DFT results

crystal; space group; functional; heat of formation [eV atom⁻¹]
Hf3LaAs4; P63/mmc, No. 194; r2SCAN+rVV10; -1.3
L12 ZrRh3; Pm-3m; DFT (r2SCAN); -0.7
AuPd2V; I4/mmm, No. 139; DFT (r2SCAN); -0.3
SnAlMn4Ge; P4/nmm, No. 129; DFT (r2SCAN); -0.1
TiZrAu2O5; P-1, No. 2; r2SCAN+U; -2.3
ordered ScAs0.5P0.5; R-3m, No. 166; DFT (r2SCAN); -1.6
IrO3F; P-1, No. 2; r2SCAN+rVV10; -0.9
Bi4Sn3Ba3; P2/m, No. 10; DFT (r2SCAN); -0.7